First-principles data

formula; method; remark; thermochemical threshold energy at 0 K [eV]
the gas-phase dissociative electron attachment e⁻ + NiH → Ni + H⁻; r2SCAN-D4//ωB97X-D3(BJ); "not checked against measurements; the double hybrid and the other functionals disagree; an electronic state is unsure"; 2.12